Computed values

Crystal, Symmetry, Case, Method, Remark, Result
4H-SiC(0001) surface with 1 ML OH (one per outermost Si atom), -, "ordered monolayer of the aminosilane C10H12F5NSi (O-H* + R-SiMe2(NMe2) → O-SiMe2R* + HNMe2, R = pentafluorophenyl), 2.44 molecules per square nanometre, with 1 in the computational cell", BEEF-vdW on rev-vdW-DF2 geometries, "this kind of calculation missed its lab check; on the hexagonally stacked one of this polytype's two terraces; such changes were mostly too negative; the uncoated slab has two close forms, which differ in work function", "ΔΦ (vacuum level shift, no band bending) 0.82 eV"
bare bixbyite In2O3(111), -, "surface O atom (bonded to 3 In, and to C of the adsorbate; 0.1 Å above the adsorbate-free surface's top heavy atom) beside intact adsorbed acetylacetone (enol), coverage 0.56 per nm²", r2SCAN ΔSCF on r2SCAN+rVV10 geometries, "at best metastable, as a reacted form is lower", binding energy Eb of the oxygen 1s level with respect to the vacuum level of the surface without adsorbates (calibrated to one measured line) 536.05 eV; O 1s core-level shift with respect to the substrate line 1.11 eV; initial-state term of ΔEB(O 1s) relative to the substrate line 0.50 eV; relaxation contribution to the O 1s chemical shift with respect to the substrate peak 0.61 eV
single Ta atom adsorbed on W(100), -, -, r2SCAN+rVV10, the slab's magnetism may be an artefact, adatom–surface-atom exchange energy -0.213 eV
reaction Ru(cymene)(tmm)* → Ru(cyclo[C(CH(CH3)2)CHCHC(CH2)CHCH])(tmm)* + H* on Ru(0001) precovered with 7.5 CO per nm², -, "1.59 nm² cell, cymene: p-cymene, tmm: trimethylenemethane", harmonic transition-state theory on rev-vdW-DF2, "this method missed its lab check on clean surfaces' barriers; may be too fast, as any rise to the separated fragments isn't counted", log10 of the forward rate constant in s⁻¹ at 200 °C 7.6; log10 of the forward rate constant in s⁻¹ at 300 °C 8.3; log10 of the forward rate constant in s⁻¹ at 400 °C 8.8
NbC, Fm-3m, "interstitial O (O_i) diffusion, in its equilibrium configuration O kicks out a host C atom and occupies its site", PBEsol on rescaled r2SCAN geometries, not checked against measurements; reaching this path from the most stable site may cost more, migration barrier for 3D diffusion without ZPE correction 1.39 eV; ZPE-corrected 3D migration barrier (ZPE from r2SCAN) 1.41 eV
sapphire (Al2O3), -, "Pd incorporated on the Al sublattice, charge -1, spin 1, about C3 symmetry, nucleus: O with 4 Al at 1.82 to 2.01 Å, 4.22 Å from the atom with the most spin, mean of 3 alike", r2SCAN on HSE06 geometries, "the sign means little, as η is near 1", ¹⁷O CQ 2.06 MHz
oxygen-vacancy–hydrogen complex near the interface of o-Hf0.5Zr0.5O2(100) grown on a-Al2O3, -, "z = 0.7 Å into amorphous Al2O3, with z = 0 at interface 1", HISS, one site in one model; a metastable level in HSE06; the passivant doesn't stay bonded at the defect; the same calculation in HSE06 missed its lab check, defect charge transition energy (+2/+1) above the valence band edge of orthorhombic Hf0.5Zr0.5O2 1.97 eV
the reaction CH2CH(CH2)O* → CH2CH(CH)O* + H* on Rh(100), -, -, harmonic transition-state theory on rev-vdW-DF2, this method missed its lab check on barriers, "log10 of the forward rate constant in s⁻¹ at 200 °C 7.1; log10 of the forward rate constant in s⁻¹ at 300 °C 8.1; log10 of the forward rate constant in s⁻¹ at 400 °C 8.9; lg(k_rev/s⁻¹) at 300 °C, site-normalised, unit coverages 7.9"